Simulation summary

Si(100)-(2×1), with one H on each dimer atom, etch step (*Si)2(*SiH)SiH + H(g) → (*Si)(*SiH)SiH2 + *Si• (H• breaking the Si-Si back bond; biaxially strained by +2%), 1.23 nm² cell
functional: r2SCAN+rVV10
remark: its k-points omit Γ, so the gap may be too wide
highest occupied level of the slab (before the step, relative to vacuum): -5.44 eV
lowest unoccupied level of the slab (before the step, relative to vacuum): -3.79 eV

α-cristobalite SiO$_{2}$(101) functionalized with 4.9 NH$_{2}$ groups per square nanometer, reaction N-H* + WF6 → N-WF5* + HF (first ligand exchange), periodic cell with a 1.63 nm² cross section
functional: r2SCAN+rVV10
remark: the surface is metastable, as it has a lower form
highest occupied level of the slab (before the step, relative to vacuum): -5.93 eV
lowest unoccupied level of the slab (before the step, relative to vacuum): -0.50 eV
highest occupied level of the slab (after the step, with any gaseous product gone, relative to vacuum): -6.38 eV
lowest unoccupied level of the slab (after the step, with any gaseous product gone, relative to vacuum): -4.47 eV